Simulation summary

Compound; Symmetry; System; Theory; Calculated band-gap energy [eV]; experiment
Cd4HfSnO8; P2/m; +1% biaxial strain in the (010) plane, other dimensions held; mBJ; 2.6; -
SrHfO2F2; R3m; on the lattice of BaHfO2F2; PBEsol; 4.4; -
orthorhombic CaF₆Sr₂; Immm; -; HSE06; 9.2; -
beta-N₄Si₃; -; biaxially strained by +1.5% in the (0001) plane, cell otherwise fixed; r2SCAN; 4.9; unstrained N4Si3 (amorphous): band gap = 5.0 eV (298 K)
cubic AuZn; Pm3̄m; fixed CuZn cell; r2SCAN; 0.0; unstrained AuZn (CsCl type, Pm-3m): band gap = 0 eV (a metal, no gap)
monoclinic InKP₂S₇; C2; biaxial ε_∥ = +1.5%, (010) plane; MS2; 2.6; -
rock-salt CaSe; Fm-3m; -1.2% uniaxial strain along [111]; GW (G0W0@PBE); 3.5; unstrained CaSe (NaCl type, Fm-3m): band gap = 3.85 eV (single crystal, 2 K, indirect, X conduction band to Γ valence band)
BaO₄Sn₃; -; atomically thin sheet; SCAN; 2.2; -
chalcopyrite As₂CdSi; -; -; PBEsol; 0.3; band gap = 1.6 eV
RbLiTa2O6; R32; at 10 GPa; GLLB-SC; 4.9; -
hexagonal N₂NbZr; P6̄m2; +3.6% uniaxial strain parallel to [112̄0]; PBE; 0.0; -
delta′-NTi₂; -; biaxial ε_∥ = +0.75%, (001) plane; AM05; 0.0; -
orthorhombic ITl; -; -; GLLB-SC; 3.6; band gap = 2.79 eV
anti-Ruddlesden-Popper Ca₄OP₂; -; fixed Ca₄As₂O cell; r2SCAN+D3(BJ); 1.7; -
SnWO5; Pm; -; TPSS; 0.5; -
tetragonal C₂SiSn; P4̄m2; biaxial ε_∥ = -1%, (100) plane; LDA; 1.1; -
TiS2; P-3m1; +1.2% uniaxial strain along [1-100]; PBE+D3(BJ); 0.0; unstrained TiS2 (C6, P-3m1): optical gap = 0.7 eV (298 K, Ti1+xS2, x near 0)
wurtzite CSi; -; -1% uniaxial strain parallel to [112̄0]; GW (G0W0@PBE); 3.0; unstrained CSi (2H, P63mc): band gap = 3.33 eV
Li7AgO4; P-43m; -; HSE06@PBE; 4.0; -
Na3AgH4O4; Cm; -; PBE; 1.1; -
trigonal Al₅GaP₆; P31m; -; HSE06@PBE; 2.5; -
rhombohedral AuLiO₆Ta₂; R3; -; HSE03; 2.7; -
rhombohedral BiMn₂O₆Sb; R3; NM calculation; PBE; 0.0; -
zinc blende CdS; F4̄3m; biaxial ε_∥ = +0.75%, (111) plane; PBE; 1.0; unstrained CdS (sphalerite, F-43m): band gap = 2.42 eV (298 K)
tetragonal O₆RuSr₂Ti; P4/mmm; biaxial ε_∥ = +3%, (001) plane; LDA (VWN); 0.0; -
LaY3O6; R3; R3 order with 50% unlike pairs; PBE; 4.3; -
tetragonal Al₈CoLu₂; P4/mmm; at 3 GPa; PBE; 0.0; -
Cu2CdSnTe2S2; Fmm2; +1% biaxial strain in the (001) plane; HSE06+D3(BJ)-ATM; 0.5; -
tetragonal Mg₂N₄SiSn; I4̄; biaxial ε_∥ = +2%, (001) plane; PBEsol; 2.0; -
ilmenite CdO₃Sn; -; at 3 GPa; r2SCAN+D3(BJ); 1.9; CdO3Sn (ilmenite, R-3) at ambient pressure: band gap = 3.07 eV
cubic Co₅CuS₈; F4̄3m; -; PBE; 0.0; -
trigonal Al₃GaIn₂N₆; P3m1; -; revPBE; 0.9; -